Simulation summary

DFT (PBEsol) run on Sb2Se2S, 2D slab (remark: doubtful: the cell and its end members may not have kept one structure) finished: E_mix (reference: Sb2S3 and Sb2Se3 sheets of the same type) = 0.393 meV per atom